Computed values

ScSe5 (space group Cmcm, #63) was studied in r²SCAN+rVV10, where its principal component of the electric field gradient at the scandium site equals 0.65 ×10²¹ V/m², its Sc quadrupolar asymmetry parameter ηQ equals 0.28, its absolute value of the nuclear quadrupole coupling constant of scandium equals 3.44 MHz and its highest NQR transition frequency for Sc equals 0.730 MHz.